crystal  case  functional  remark  result
cubic indium(III) oxide  defect pair of Si replacing In and Mg replacing In, charge 0, C1 symmetry  RPBE at r²SCAN's lattice  the structure may be metastable in r2SCAN; further local modes may be missing  mean separation of the defect's silicon atom from 4 neighbouring oxygen atoms 1.714 Å; mean separation of the defect's magnesium atom from 3 neighbouring oxygen atoms 2.109 Å
bixbyite yttria  defect pair of the O vacancy and Si replacing Y, charge +3, C1 symmetry  PBEsol at r²SCAN's lattice  -  mean separation of the defect's silicon atom from 4 neighbouring oxygen atoms 1.693 Å
beta-gallium(III) oxide  defect pair of Si replacing Ga and Al replacing Ga, charge +1, at a 6-fold site of Ga and a 4-fold site of Ga, Cs symmetry  PBEsol at r²SCAN's lattice  -  mean separation of the defect's silicon atom from 4 neighbouring oxygen atoms 1.663 Å; mean separation of the defect's aluminum atom from 3 neighbouring oxygen atoms 1.885 Å
m-zirconium dioxide  defect pair of Si replacing Zr and Ge replacing Zr, charge 0, C1 symmetry  r²SCAN  -  mean separation of the defect's silicon atom from 4 neighbouring oxygen atoms 1.666 Å; total magnetic moment (spin contribution) 0 μ_B